Simulation summary

formula  case  method  remark  result
interstitial O in amorphous In-Ga oxide (In:Ga = 2:1)  at a site where it rests at charge 0 as a peroxide ion, with O bonded to In at 2.10 Å, In at 2.12 Å, and O bonded to In at 2.27 Å, In at 2.33 Å  r2SCAN meta-GGA  a learned potential made the glass; not checked against measurements, and a related check on crystals missed; a single hole may be bound too weakly; one site in one model  effective correlation energy U -0.54 eV
a Mo vacancy near the interface of h-BN on monolayer MoS2  3.1 Å into the monolayer MoS2 from interface 2, at a site bonded to 6 S  TASK  one site in one model; the carrier is trapped on other atoms nearby; not converged with the cell's size; a broken-symmetry spin state; the same calculation in HSE06 missed its lab check  effective correlation energy U (charge +1) 0.41 eV; effective correlation energy U (charge 0) 0.79 eV; effective correlation energy U (charge -1) 0.74 eV; effective correlation energy U (charge -2) 0.92 eV
near-interface H interstitial at SiO2 on GaN(1-100)  5.7 Å into the GaN from interface 1, bonded to 1 Ga + 1 N at charge +1, bonded to 3 Ga at charge -1  HSE06 hybrid DFT  one site in one model; the H stays a proton, with its electrons on the stack's own atoms; this method missed its lab check  effective correlation energy U (charge 0) -1.17 eV
a-InGaZnO4 (cooled at 270 K/ps) with interstitial O  at a site where it rests at charge 0 as a peroxide ion, with O bonded to Ga at 1.84 Å, Zn at 2.01 Å, and O bonded to In at 2.13 Å  HSE06 (relaxed in HSE06)  a learned potential made the glass; not checked against measurements, and a related check on crystals missed; one site in one model; a lower form of another sort isn't counted  effective correlation energy U -0.52 eV
N_O in amorphous In-Ga-Zn-O (In:Ga:Zn = 5:1:6)  O site originally coordinated by two Zn at 2.02 and 2.03 Å and two In at 2.17 and 2.19 Å  HSE06 (relaxed in HSE06)  a learned potential made the glass; not checked against measurements, and a related check on crystals missed; one site in one model  effective correlation energy U 0.06 eV
a Si dangling bond (backed by two Si and one O) near the interface of Al2O3/SiO2 on Si(001)  0.5 Å into the Si from interface 4, the lower (001) face of Si against SiO2  HSE06 hybrid DFT  one site in one model; this method failed its lab check  effective correlation energy U (charge 0) 0.86 eV
a Si vacancy near the interface of SiO2 on Si(110)  4.7 Å into the Si from interface 1, at a site bonded to 4 Si  HSE06 hybrid DFT  one site in one model; this method missed its lab check  effective correlation energy U (charge -1) 0.28 eV
interstitial O in amorphous Ga-Zn oxide (Ga:Zn = 2:1)  at a site where it rests at charge 0 as a peroxide ion, with O bonded to Ga at 1.85 Å, Ga at 1.97 Å, and O bonded to Zn at 2.03 Å, Ga at 2.13 Å  r2SCAN meta-GGA  a learned potential made the glass; not checked against measurements, and a related check on crystals missed; a single hole may be bound too weakly; one site in one model  effective correlation energy U -0.75 eV
O_i defect in amorphous In-Ga-Zn oxide, cation ratio In:Ga:Zn = 1:1:2  site that forms a peroxide in charge state 0, with one O bonded to Zn at 1.96 Å and In at 2.16 Å and the other to Zn at 2.00 and 2.25 Å  HISS  a learned potential made the glass; not checked against measurements, and a related check on crystals missed; a single hole may be bound too weakly; one site in one model  effective correlation energy U -1.28 eV
N on O's site in amorphous In-Ga-Zn oxide (In:Ga:Zn = 3:2:1)  at an O site originally bonded to Ga at 1.88 Å, Zn at 1.98 Å, In at 2.36 Å, In at 2.58 Å  HISS  a learned potential made the glass; not checked against measurements, and a related check on crystals missed; a single hole may be bound too weakly; one site in one model  effective correlation energy U 0.06 eV
near-interface H interstitial in the m-HfO2(001)/a-SiO2 stack  amorphous SiO2 layer, 3.4 Å away from interface 2, bonded to 1 oxygen when the charge is +1 and to 1 silicon when it is -1  HSE06 hybrid DFT  one site in one model; its depth differs with its charge; this method missed its lab check  effective correlation energy U (charge 0) -2.98 eV
O vacancy near where SiO2 meets the (11-20) face of 4H-SiC  distance to interface 2 = 3.0 Å, in a-SiO2, Si coordination number 2  r2SCAN meta-GGA  one site in one model; the same calculation in HSE06 missed its lab check  effective correlation energy U (charge +1) -0.93 eV
self-trapped holes (a peroxide at charge +2) in amorphous In-Ga-Zn oxide (In:Ga:Zn = 2:1:1)  on atoms within a few Å of an O site at the top of the valence band, originally bonded to Zn at 1.92 Å, Zn at 1.98 Å, Zn at 2.09 Å, In at 2.13 Å  DD-PBE0  a learned potential made the glass; not checked against measurements, and a related check on crystals missed; a single hole may be bound too weakly; one site in one model  effective correlation energy U -0.67 eV
O vacancy near the a-HfO2/monolayer-MoS2 interface  distance to interface 1 = 4.2 Å, in a-HfO2, Hf coordination number 3  r2SCAN+rVV10  one site in one model; a lower structure may be missing; the same calculation in HSE06 missed its lab check  effective correlation energy U (charge +1) 0.02 eV
interstitial O in amorphous Ga-Zn oxide (Ga:Zn = 1:1)  at a site where it rests at charge 0 as a peroxide ion, with O bonded to Ga at 1.98 Å, Zn at 2.15 Å, and O bonded to Ga at 1.92 Å, Zn at 1.98 Å, Zn at 2.15 Å  DD-PBE0  a learned potential made the glass; not checked against measurements, and a related check on crystals missed; a single hole may be bound too weakly; one site in one model  effective correlation energy U -1.20 eV
N_O in amorphous In-Ga-Zn-O (In:Ga:Zn = 3:1:2)  O site with d(O–Ga) = 1.80 Å and d(O–In) = 2.07, 2.24 Å in the defect-free cell  HSE06 (relaxed in HSE06)  a learned potential made the glass; not checked against measurements, and a related check on crystals missed; one site in one model  effective correlation energy U -0.41 eV